Computed values

Within r2SCAN meta-GGA, In2P4SnZn (space group I-42m, No. 121) is found to have a ΔH_f of -0.32 eV atom⁻¹.
BaThRe4Si4C2 (space group P4/mmm) was studied in r2SCAN meta-GGA, where its ΔH_f equals -0.30 eV atom⁻¹.
As2Li4Mg (space group R-3m, No. 166) was studied in HSE06+D3, where its ΔH_f equals -0.85 eV atom⁻¹.
Within DFT (PBEsol), AlGeLaO6Sr (space group P4mm, No. 99) is found to have a ΔH_f of -2.87 eV atom⁻¹.